| formula | case | method | remark | result |
|---|---|---|---|---|
| gaseous In(EtCp)Me2 | name: (ethylcyclopentadienyl)dimethylindium | binary-encounter-Bethe (BEB) theory on G0W0 levels//ωB97X-D3(BJ) | not checked against measurements | total electron-impact ionization cross section at 8 eV 0.0374 Å²; total electron-impact ionization cross section at 10 eV 1.04 Å²; total electron-impact ionization cross section at 12 eV 2.33 Å²; total electron-impact ionization cross section at 15 eV 5.60 Å²; total electron-impact ionization cross section at 20 eV 12.1 Å²; total electron-impact ionization cross section at 30 eV 21.3 Å² |
| gaseous Mn(EtCp)2 | name: bis(ethylcyclopentadienyl)manganese | binary-encounter-Bethe (BEB) theory on Hartree-Fock orbitals with an ωB97M-V threshold | not checked against measurements; its ionization threshold is unsure; a ground state's spin is unsure | total electron-impact ionization cross section at 8 eV 0.251 Å²; total electron-impact ionization cross section at 10 eV 1.19 Å²; total electron-impact ionization cross section at 12 eV 2.77 Å² |